Calculated properties

With r²SCAN, we obtain for PaC2 (space group I4/mmm) a density of 10.58 g/cm³, an energy above competing phases of 17 meV/atom, a cohesive energy of 7.58 eV/atom and a states at Fermi level of 0.79 per eV per atom. With r²SCAN, we obtain for triclinic Ti13Co2 (space group #2) a density of 5.05 g/cm³, an energy above competing phases of 97 meV/atom, a cohesive energy of 4.70 eV/atom and a states at Fermi level of 1.04 per eV per atom. Calculations on rhombohedral ZnPdO3 (space group #148) with r2SCAN+rVV10 yield a density of 6.96 g/cm³, an energy above competing phases of 21 meV/atom and a cohesive energy of 3.93 eV/atom. With r2SCAN+rVV10, we obtain for orthorhombic SrY2Te3 (space group #71) a density of 5.77 g/cm³, an energy above competing phases of 58 meV/atom, a cohesive energy of 4.68 eV/atom and a states at Fermi level of 0.44 per eV per atom.